Simulation summary

Crystal & System & Theory & Remark & Result \\
\hline
bare Pt(111) & reaction HfCl4 → HfCl3* + Cl* at a full inhibitor layer of acetic acid (bound by AcOH → C2H3O2* + ½ H2; 7.2 per nm²), less one molecule per cell,, 1.67 nm² cell & rev-vdW-DF2//r²SCAN+rVV10 & not checked against measurements; an inhibitor lifts off the surface, over an unknown barrier; includes a rearrangement of the surface; the inhibitors move aside, over an unknown barrier & transition-state energy referenced to the reactants at infinite separation -0.79 eV; barrier height measured from the adsorbed state -0.04 eV; change in transition-state energy due to the inhibitor (inhibited − uninhibited, most favorable site on each) 0.41 eV \\
OH-terminated amorphous HfO$_{2}$ (6.7 OH nm⁻²) & reaction O-[C6H11]* + MoO2Cl2 → O-MoOCl2(O[C6H11])* at a full inhibitor layer of 3-hexyne (bound by hexyne + H* → C6H11*; 2.5 per nm²), slab cell with a surface area of 1.19 nm² & HSE06-D3(BJ)//r²SCAN+rVV10 & not checked against measurements; from a constrained structure, not a true saddle; one patch of a glass that a learned potential made & transition-state energy referenced to the reactants at infinite separation 1.34 eV; barrier height measured from the adsorbed state 1.85 eV \\
bare (110) face of tungsten & reaction AlMe2(OiPr) → AlC4H10O* + CH3* (AlMe2(OiPr) = isopropoxodimethylaluminium) at a full inhibitor layer of butanethiol (bound by BuSH → C4H9* + S* + ½ H2; 2.7 per nm²), slab cell with a surface area of 1.48 nm² & optB88-vdW//r²SCAN+rVV10 & not checked against measurements; the inhibitors move aside, over an unknown barrier; the top may be a constrained point on the way into the layer & transition-state energy referenced to the reactants at infinite separation -0.28 eV; change in transition-state energy due to the inhibitor (inhibited − uninhibited, most favorable site on each) 2.26 eV \\
OH-terminated amorphous TiO$_{2}$ (4.1 OH nm⁻²) & reaction [C6H6N]* + MoCl5 → Cl* + [C6H6N]MoCl4 at a full inhibitor layer of aniline (bound by aniline + OH* → C6H6N* + H2O; 2.7 per nm²), less one molecule per cell,, slab cell with a surface area of 1.46 nm² & r²SCAN+rVV10 & not checked against measurements; from a constrained structure, not a true saddle; one patch of a glass that a learned potential made; the products lie above the transition state & transition-state energy referenced to the reactants at infinite separation -1.69 eV \\
amorphous Si3N4 with 4.3 NH2 and 4.3 NH per nm² & reaction N-H* + Ru(EtCp)(dmpd) → N-Ru(dmpd)* + EtCpH (Ru(EtCp)(dmpd) = (2,4-dimethylpentadienyl)(ethylcyclopentadienyl)ruthenium) at a full inhibitor layer of acetic acid (bound by AcOH + NH2* → C2H3O2* + NH3; 4.3 per nm²), 1.16 nm² cell & ωB97M-V//r²SCAN+rVV10 & not checked against measurements; a spectator ligand has slipped on or left its metal; its edge-sharing tetrahedra may be unusually reactive; one patch of a glass that a learned potential made; the slab has a lower form & transition-state energy referenced to the reactants at infinite separation 2.69 eV; barrier height measured from the adsorbed state 3.80 eV; change in transition-state energy due to the inhibitor (inhibited − uninhibited, most favorable site on each) 1.25 eV; final-state energy with products adsorbed, relative to reactants at infinite separation 2.72 eV \\
bare (110) face of molybdenum & reaction [C4H9S]* + SiH2(NEt2)2 → NEt2* + [C4H9S]SiH2(NEt2) (SiH2(NEt2)2 = bis(diethylamino)silane) at a full inhibitor layer of butanethiol (bound by BuSH → C4H9S* + ½ H2; 5.9 per nm²), less one molecule per cell,, slab cell with a surface area of 1.54 nm² & optB88-vdW//r²SCAN+rVV10 & not checked against measurements; from a constrained structure, not a true saddle & transition-state energy referenced to the reactants at infinite separation 4.28 eV; barrier height measured from the adsorbed state 5.06 eV \\
a-Al$_{2}$O$_{3}$ with 7.2 F/nm² & reaction F* + MoOCl4 → Cl* + MoOFCl3, slab cell with a surface area of 1.11 nm² & rev-vdW-DF2//r²SCAN+rVV10 & r2SCAN+rVV10 missed its lab check on barriers; a lower path may exist; one patch of a glass that a learned potential made; the slab has a lower form & transition-state energy referenced to the reactants at infinite separation -0.01 eV \\
bare (111) face of copper & reaction Hf(NEtMe)4 → C12H31HfN4* + H* (by C-H scission; Hf(NEtMe)4 = tetrakis(ethylmethylamido)hafnium) at a full inhibitor layer of acetic acid (bound by AcOH → C2H3O2* + ½ H2; 6.7 per nm²), slab cell with a surface area of 1.48 nm² & optB88-vdW//r²SCAN+rVV10 & not checked against measurements; the inhibitors move aside, over an unknown barrier & transition-state energy referenced to the reactants at infinite separation 1.80 eV; barrier height measured from the adsorbed state 2.61 eV; change in transition-state energy due to the inhibitor (inhibited − uninhibited, most favorable site on each) 2.73 eV \\
bare (0001) face of ruthenium & reaction HfCp(OMe)3 → C8H13HfO3* + H* (by C-H scission; HfCp(OMe)3 = (cyclopentadienyl)trimethoxohafnium) at a full inhibitor layer of acetylacetone (enol) (bound by Hacac → C5H7O2* + ½ H2; 2.5 per nm²), less one molecule per cell,, slab cell with a surface area of 1.57 nm² & r²SCAN+rVV10 & not checked against measurements; an unconfirmed saddle; other bonds change too & transition-state energy referenced to the reactants at infinite separation -0.70 eV; barrier height measured from the adsorbed state 0.51 eV; change in transition-state energy due to the inhibitor (inhibited − uninhibited, most favorable site on each) 1.78 eV \\
a-SiOCN containing 11 at.% H (Si$_{40}$O$_{40}$N$_{18}$C$_{10}$H$_{14}$ cell) & reaction Si-C + H2 → Si-H + H-C of one molecule with one Si-C bond, one representative bond, r = 1.84 Å, attacked atom Si (neighbors O ×1, N ×2, C ×1), leaving atom C (neighbors H ×2, Si ×2, angles to the bond 106°/113°/114°) & r²SCAN on r²SCAN+rVV10 geometries & barely checked against measurements; the glass is a bond-switching model; other bonds change too; probably about 0.2 eV too low, to judge by coupled cluster on molecules & energy of the activated complex relative to the free gas and the bare glass 3.33 eV; energy barrier relative to the most stable pre-reaction complex at the bond 3.38 eV \\
hydroxylated monoclinic ZrO2(-111), with 4.5 bridging OH per nm² & reaction O-H* + HfCl4 → O-HfCl3* + HCl at a full inhibitor layer of bis(dimethylamino)dimethylsilane (bound by SiMe2(NMe2)2 + H* → SiC4H12N* + C2H7N; 2.3 per nm²), 1.33 nm² cell & r²SCAN+rVV10 & not checked against measurements; a higher saddle may lie on the way; from a constrained structure, not a true saddle; the reference layer relaxed to a lower form; the true top may be higher & transition-state energy referenced to the reactants at infinite separation 2.21 eV; barrier height measured from the adsorbed state 2.57 eV; change in transition-state energy due to the inhibitor (inhibited − uninhibited, most favorable site on each) 4.57 eV \\
bare TiN(100) & reaction [C4H9S]* + MoOCl4 → Cl* + [C4H9S]MoOCl3* at a full inhibitor layer of butanethiol (bound by BuSH → C4H9S* + ½ H2; 5.6 per nm²), less one molecule per cell,, 1.78 nm² cell & r²SCAN+rVV10 & not checked against measurements; the reference layer relaxed to a lower form; the top may be a constrained point on the way into the layer & transition-state energy referenced to the reactants at infinite separation -0.94 eV \\
clean TiSi$_{2}$(001) with the C54 structure & reaction RuO4 → Ru* + O* + O* + O* + O* (in which further bonds part too), slab cell with a surface area of 1.57 nm² & r²SCAN+rVV10 & this method missed its lab check on barriers; a higher saddle may lie on the way; a lower path may exist; other bonds change too; the slab has a lower form & transition-state energy referenced to the reactants at infinite separation -11.02 eV; largest E$_{a}$ from a path minimum 0.11 eV \\
Cu$_{2}$O(100) with a bridging OH density of 5.6 nm⁻², as a model of the native oxide on Cu & reaction [C4H9S]* + HfCl4 → Cl* + [C4H9S]HfCl3 at a full inhibitor layer of butanethiol (bound by BuSH + OH* → C4H9S* + H2O; 5.6 per nm²), slab cell with a surface area of 1.43 nm² & HSE06-D3(BJ)//r²SCAN+rVV10 & not checked against measurements; from a constrained structure, not a true saddle & transition-state energy referenced to the reactants at infinite separation 3.27 eV; barrier height measured from the adsorbed state 3.66 eV \\
amorphous SiCN:H with a hydrogen content of 39 at.% (simulation cell Si$_{36}$N$_{22}$C$_{28}$H$_{54}$) & reaction Si-CH3 + HCl → Si-Cl + CH4 of one molecule with one Si-CH3 bond, at one 1.87 Å bond picked for a low transition state and for a low product, with the attacked Si bonded to 2 N and 2 C, and the leaving C to 3 H and 1 Si at angles of 110°, 111° and 113° to the bond & PBE0-D3(BJ) on r²SCAN+rVV10 geometries & barely checked against measurements; the glass is a bond-switching model; probably about 0.2 eV too low, to judge by coupled cluster on molecules; the highest of 2 saddles & energy of the activated complex relative to the free gas and the bare glass 0.82 eV; energy barrier relative to the most stable pre-reaction complex at the bond 0.78 eV \\
OH-terminated amorphous SiO$_{2}$ (4.1 OH nm⁻²) & reaction O-H* + Ru(cymene)(chd) → O-Ru(chd)(cymene·H)* (Ru(cymene)(chd) = (1,3-cyclohexadiene)(p-cymene)ruthenium) at a full inhibitor layer of acetic acid (bound by AcOH + OH* → C2H3O2* + H2O; 3.4 per nm²), less one molecule per cell,, slab cell with a surface area of 1.45 nm² & ωB97M-V//r²SCAN+rVV10 & not checked against measurements; an unconfirmed saddle; one patch of a glass that a learned potential made; the slab has a lower form & transition-state energy referenced to the reactants at infinite separation 1.34 eV; barrier height measured from the adsorbed state 2.37 eV; change in transition-state energy due to the inhibitor (inhibited − uninhibited, most favorable site on each) 0.81 eV \\